DFT results

DFT (PBE) run on pyrite-type palladium diantimonide, (111)-oriented surface, film thickness 3.7 Å (remark: doubtful) finished: electron work function = 4.19 eV
DFT (PBEsol) run on C16 Zr2Fe, (101)-oriented surface, film thickness 6.3 Å finished: electron work function = 3.85 eV
optB88-vdW run on TiMoSi2 (P21/m), (010)-oriented surface, film thickness 9.9 Å finished: electron work function = 4.48 eV
DFT (PBE) run on SrNi2Ge2 (I4/mmm), (101) surface, 11.5 Å film finished: electron work function = 4.34 eV